Calculated properties

Calculations on In5NP2Sb2 (R3m) with PET-OMat-S (machine-learned potential) yield an atomic volume of 27.9 A^3/atom.
Calculations on the (100) surface plane of orthorhombic Au-In compound Au2In (Cmc2_1) (6.6 Å film) with vdW-DF-cx yield a computed band-gap energy of 0.00 eV.
Calculations on the (001) surface plane of tetragonal TiCuSb (titanium copper antimonide) (I4/mmm) (6.7 Å film) with HSE06 yield a workfunction of 3.70 eV.
Calculations on the (11-20) surface plane of rhombohedral Sr-Pd-Zn compound Sr2PdZn (R3m) (4.4 Å film) with SevenNet-0 (machine-learned potential) yield a surface formation energy of 0.43 J m-2.